DFT results

When gaseous CBr3 (name: tribromomethyl radical) is calculated with ωB97M-V//ωB97X-D3(BJ) (remark: not checked against measurements), the vertical ionization energy is 8.11 eV, the vertical EA is 1.09 eV, the adiabatic EA is 2.29 eV and the anion vertical electron detachment energy (VEDE) is 3.29 eV.
We ran B2GP-PLYP-D3(BJ)//ωB97X-D3(BJ) on gaseous HNEt2 (name: diethylamine) and found that its vertical ionization energy is 8.69 eV and its adiabatic ionization energy (AIE) is 7.94 eV.
We ran r²SCAN-D4//ωB97X-D3(BJ) on gaseous GaMe2(NEtMe) (name: (ethylmethylamido)dimethylgallium) (remark: this method's mean absolute error is over its lab check's limit) and found that its vertical ionization energy is 7.60 eV.
When gaseous Pb(OH)3 (name: trihydroxolead) is calculated with r²SCAN-D4//ωB97X-D3(BJ) (remark: not checked against measurements), the vertical ionization energy is 9.43 eV, the adiabatic ionization energy (AIE) is 8.82 eV, the vertical EA is 2.73 eV, the adiabatic EA is 3.44 eV and the anion vertical electron detachment energy (VEDE) is 3.66 eV.
We ran CCSD(T)//ωB97X-D3(BJ) on gaseous BMe3 (name: trimethylborane) and found that its vertical ionization energy is 11.01 eV and its adiabatic ionization energy (AIE) is 9.95 eV.
We ran PBE0-D3(BJ)//ωB97X-D3(BJ) on gaseous GaMe2(O2CH) (name: (formato)dimethylgallium) (remark: not checked against measurements) and found that its vertical ionization energy is 9.96 eV, its adiabatic ionization energy (AIE) is 9.10 eV, its electron affinity (adiabatic, anion rearranged) is 0.08 eV and its VDE of the anion after isomerisation is 1.81 eV.
When gaseous Fe(C2H4)(CO)3 (name: tricarbonyl(ethylene)iron) is calculated with PBE0-D3(BJ)//ωB97X-D3(BJ) (remark: not checked against measurements; a ground state's spin is unsure), the vertical ionization energy is 7.51 eV, the adiabatic ionization energy (AIE) is 6.92 eV, the vertical EA is 1.32 eV and the adiabatic EA is 1.98 eV.
When gaseous Mo(EtCp)2H2 (name: bis(ethylcyclopentadienyl)dihydridomolybdenum) is calculated with ωB97M-V//ωB97X-D3(BJ) (remark: not checked against measurements), the vertical ionization energy is 6.13 eV and the adiabatic ionization energy (AIE) is 5.95 eV.
When gaseous TaH3 (name: tantalum trihydride) is calculated with ωB97M-V//ωB97X-D3(BJ) (remark: not checked against measurements), the vertical ionization energy is 7.94 eV, the adiabatic ionization energy (AIE) is 7.74 eV, the vertical EA is 0.66 eV, the adiabatic EA is 0.85 eV and the anion vertical electron detachment energy (VEDE) is 1.03 eV.
When gaseous Ag(O2CH) (name: (formato)silver) is calculated with ωB97M-V//ωB97X-D3(BJ) (remark: not checked against measurements), the vertical ionization energy is 9.74 eV, the adiabatic ionization energy (AIE) is 9.35 eV, the vertical EA is 1.04 eV, the adiabatic EA is 1.22 eV and the anion vertical electron detachment energy (VEDE) is 1.48 eV.
When gaseous TiF3Cl (name: chlorotrifluorotitanium) is calculated with PBE0-D3(BJ)//ωB97X-D3(BJ), the vertical ionization energy is 12.66 eV.
We ran r²SCAN-D4//ωB97X-D3(BJ) on gaseous SiF(NMe2)2 (name: bis(dimethylamido)fluorosilicon) (remark: not checked against measurements) and found that its vertical ionization energy is 7.25 eV, its adiabatic ionization energy (AIE) is 5.96 eV, its vertical EA is 0.31 eV, its adiabatic EA is 1.14 eV and its anion vertical electron detachment energy (VEDE) is 1.73 eV.
We ran B2GP-PLYP-D3(BJ)//ωB97X-D3(BJ) on gaseous BH2(CO) (name: carbonyldihydridoboron) (remark: not checked against measurements) and found that its vertical ionization energy is 8.80 eV, its adiabatic ionization energy (AIE) is 8.51 eV, its vertical EA is 0.92 eV, its adiabatic EA is 1.07 eV and its anion vertical electron detachment energy (VEDE) is 1.17 eV.
When gaseous P(SiH3)3 (name: tris(silyl)phosphine) is calculated with ωB97M-V//ωB97X-D3(BJ) (remark: not checked against measurements), the vertical ionization energy is 9.42 eV and the adiabatic ionization energy (AIE) is 8.24 eV.
When gaseous LaCl2(OMe) (name: dichloro(methoxo)lanthanum) is calculated with CCSD(T)//ωB97X-D3(BJ) (remark: not checked against measurements), the vertical ionization energy is 10.39 eV, the adiabatic ionization energy (AIE) is 9.55 eV, the vertical EA is 0.98 eV, the adiabatic EA is 1.07 eV and the anion vertical electron detachment energy (VEDE) is 1.20 eV.
When gaseous SiF2(NHtBu) (name: (tert-butylamido)difluorosilicon) is calculated with B2GP-PLYP-D3(BJ)//ωB97X-D3(BJ) (remark: not checked against measurements), the vertical ionization energy is 8.24 eV, the adiabatic ionization energy (AIE) is 6.97 eV, the vertical EA is 0.79 eV, the adiabatic EA is 1.64 eV and the anion vertical electron detachment energy (VEDE) is 2.49 eV.
We ran PBE0-D3(BJ)//ωB97X-D3(BJ) on gaseous OsF6 (name: osmium hexafluoride) (remark: not checked against measurements) and found that its vertical ionization energy is 12.42 eV, its adiabatic ionization energy (AIE) is 12.24 eV, its vertical EA is 5.07 eV, its adiabatic EA is 5.32 eV and its anion vertical electron detachment energy (VEDE) is 5.78 eV.
When gaseous AlCl(NMe2) (name: chloro(dimethylamido)aluminium) is calculated with B2GP-PLYP-D3(BJ)//ωB97X-D3(BJ) (remark: not checked against measurements), the vertical ionization energy is 8.06 eV, the adiabatic ionization energy (AIE) is 7.06 eV, the vertical EA is 1.17 eV, the adiabatic EA is 1.65 eV and the anion vertical electron detachment energy (VEDE) is 2.09 eV.
When gaseous Si(NsBu2) (name: (di-sec-butylamido)silicon) is calculated with B2GP-PLYP-D3(BJ)//ωB97X-D3(BJ) (remark: not checked against measurements), the vertical ionization energy is 5.98 eV and the adiabatic ionization energy (AIE) is 5.73 eV.
When gaseous VCl3I (name: trichloroiodovanadium) is calculated with CCSD(T)//ωB97X-D3(BJ) (remark: not checked against measurements; a large triples correction), the vertical ionization energy is 8.55 eV, the adiabatic ionization energy (AIE) is 8.56 eV and the adiabatic EA is 3.84 eV.
We ran CCSD(T)//ωB97X-D3(BJ) on gaseous GaEt3 (name: triethylgallium (TEGa)) and found that its vertical ionization energy is 8.93 eV.
We ran r²SCAN-D4//ωB97X-D3(BJ) on gaseous RuMe(CO)2 (name: dicarbonyl(methyl)ruthenium) (remark: not checked against measurements) and found that its vertical ionization energy is 8.80 eV, its adiabatic ionization energy (AIE) is 7.21 eV, its vertical EA is 1.68 eV, its adiabatic EA is 1.98 eV and its anion vertical electron detachment energy (VEDE) is 2.16 eV.
When gaseous SiCl3I (name: trichloroiodosilane) is calculated with CCSD(T)//ωB97X-D3(BJ), the vertical ionization energy is 10.19 eV and the adiabatic ionization energy (AIE) is 9.79 eV.
We ran r²SCAN-D4//ωB97X-D3(BJ) on gaseous GaEtCl2 (name: dichloro(ethyl)gallium) (remark: this method's mean absolute error is over its lab check's limit) and found that its vertical ionization energy is 10.10 eV.